Simulation summary

Formula & Case & Theory & Remark & Net N growth per cycle (400 °C) [atoms/nm²] & Net Ti growth per cycle (400 °C) [atoms/nm²] \\
\hline
thermal ALD of TiN on N/Ti-terminated TiN(100) from TiCpCl3, then H2, then NH3 & doses: 10 Pa for 2 s then 100 Pa for 10 s then 100 Pa for 10 s, with 5 s purges & a mean-field microkinetic model on rev-vdW-DF2 (worse than guessing on published processes) & this model missed its lab check; the model lacks some of a nitride's states, so a lack of growth may be false; the model has no sink for the precursor's carbon, so any that stays limits growth; no growth of TiN; that may be false, as this functional puts deposition too far uphill & 0.12 & 0.12 \\